First-principles data

With DFT-r2SCAN, we obtain for YOS [Cmce] a ΔE_hull of 38 meV/atom, a cohesive energy of the solid of 6.20 eV/atom and a density of 4.57 g/cm3.
Calculations on the rubidium lithium thallium selenide RbLiTlSe2 [C2/m] with r²SCAN+rVV10 yield an interband contribution to ε2 at 3 eV of 3.4 and an interband contribution to ε2 at 5 eV of 5.3.
Calculations on the Ba-Cu-Ga compound BaCu2Ga2 [C2/c] with DFT-r2SCAN yield a g(EF) of 0.30 per eV per atom.
Calculations on the La-Mg-Ag compound LaMg2Ag2 [I4/mmm] with DFT-r2SCAN yield a volume-normalised absorption cross-section of a small spherical particle in water over 400–700 nm of 27 μm²/μm³ and a volume-normalised absorption cross-section of a small spherical particle in water over 700–1350 nm of 4.8 μm²/μm³.